crystal & symmetry & functional & remark & hole conductivity effective mass (directional harmonic mean) [mₑ] \\
\hline
Cs$_4$AgAu$_3$O$_4$ (cesium silver gold oxide) & Fmm2, no. 42 & PBEsol & doubtful & 3.854 \\